According to PET-MAD-S 1.6 (machine-learned potential), CsRbW4O12 [F-43m] (remark: doubtful: the cell and its end members may not have kept one structure) has a mixing energy relative to CsW$_2$O$_6$ and RbW$_2$O$_6$ in the Fd$\bar{3}$m structure of 0.131 meV per atom.